Q: What does DFT (PBEsol) give for the point defect Mn_Ir in BaIrNiSi2 (#119) (1-in-5 replacement)?
A: The substitution energy E_sub is 1.09 eV.

Q: What does r2SCAN meta-GGA give for V12Ir3Rh (#202)?
A: The DOS near EF (about ±0.4 eV) is 0.748 states/eV per atom and the formation energy referenced to the Pm-3n phases of V3Ir and V3Rh is 0.178 meV/atom.

Q: What does DFT (PBEsol) give for Rh substituting for Al in MnAl (Pm-3m) (1 in 16) (remark: doubtful)?
A: The total spin magnetic moment of the cell is 30.59 μ_B.

Q: What does PET-OMAD-S (machine-learned potential) give for TiRhGe (#194) (remark: without LO-TO splitting)?
A: The highest optical phonon frequency at Γ is 295 cm-1.

Q: What does r2SCAN meta-GGA give for Pb7Se6Te (#12)?
A: The volume per atom is 30.3 Å³/atom.

Q: What does DFT (PBEsol) give for Sr4MgZnSb3As (Cm)?
A: The direction-averaged hole mass mh (harmonic mean) is 0.281 m₀ and the formation energy referenced to the Cm phases of Sr4MgZnSb4 and Sr4MgZnAs4 is -2.510 meV/atom.

Q: What does MS0 give for the (110) surface of AgInHfS3 (#63) (slab thickness = 10.5 Å) (remark: doubtful: it includes the strain energy of another functional's geometry)?
A: The γ_surf is 0.49 J m⁻².

Task: estimate the r2SCAN meta-GGA result for the point defect Pt_Ge in Zr3GeO8 (#121) (1-in-4 replacement).
Answer: calculated largest eigenvalue gap in the neighborhood of the Fermi level 2.127 eV and calculated HOMO-LUMO energy gap ΔEHL 2.127 eV